DFT results

Within HSE, a Ru interstitial defect in zinc-blende BP (F-43m, No. 216) (remark: a lower state may be missing; this method missed its lab check on levels) is found to have an emission FWHM at room temperature for electron capture in charge state +1 of 0.30 eV.